DFT results

1. monoclinic Br6K2LiTi (P21/c, no. 14): r²SCAN+U+rVV10 Curie temperature TC 2.4 K, mean-field critical temperature 3.1 K, Weiss temperature θW 3.1 K, magnon energy bandwidth 2.6 meV, spin-wave stiffness coefficient 14 meV Å², exchange stiffness constant 0.02 pJ/m